First-principles data

1. monoclinic SrAlSn3 (C2/m): r2SCAN average net Bader charge per Sr atom 1.37 e, average net Bader charge per Al atom 0.37 e, average net Bader charge per Sn atom -0.58 e